Computed values

Within r2SCAN-D4//ωB97X-D3(BJ), the gas-phase ion-pair formation e⁻ + TiCl4(OMe2) → TiCl3(OMe2)⁺ + Cl⁻ + e⁻ (remark: not checked against measurements) is found to have a thermochemical threshold E_th(0 K) of 6.75 eV.
gaseous AlMe(SiH3) (name: methyl(silyl)aluminium) was studied in ωB97M-V//ωB97X-D3(BJ), where its Al 3p character of the orbital vacated on vertical ionization equals 46 %, its Al 3s character of the orbital vacated on vertical ionization equals 22 %, its Si 3p character of the orbital vacated on vertical ionization equals 9 %, its H 1s character of the orbital vacated on vertical ionization equals 7 %, its C 2p character of the orbital vacated on vertical ionization equals 5 % and its proportion of the orbital vacated on vertical ionisation lying outside the occupied shells of the free atoms equals 8 %.
Within r2SCAN+rVV10, the etch step Br2(g) → Br (on 1 Ge) + Br (on 1 Si) (Br2 breaking its Br-Br bond) on bare Si0.5Ge0.5(100), with buckled dimers (p(2×2)) (1.22 nm² cell) (remark: one random arrangement of the alloy) is found to have an outward dipole moment of the cell with the products adsorbed, relative to the unreacted surface of -0.23 e Å.
the reaction CH3C(CH2)N* → CH2C(CH2)N* + H* on Si-terminated TaSi2(10-12) was studied in harmonic transition-state theory on r2SCAN+rVV10//rev-vdW-DF2 (remark: the same calculation in rev-vdW-DF2 missed its lab check on barriers; the surface itself rearranges), where its log10 of the forward rate constant in s⁻¹ at 200 °C equals -1.3, its log10 of the forward rate constant in s⁻¹ at 300 °C equals 1.1, its log10 of the forward rate constant in s⁻¹ at 400 °C equals 2.8 and its log10 of the reverse rate constant in s⁻¹ at 300 °C, per site at unit coverages equals 3.3.